First-principles data

* orthorhombic TiTaW2 (Pmmm): SevenNet-l3i5 (machine-learned potential) bulk modulus B 215 GPa
* cubic Ti6In2ON (Fm-3m): MACE-MPA-0 (machine-learned potential) bulk modulus B 129 GPa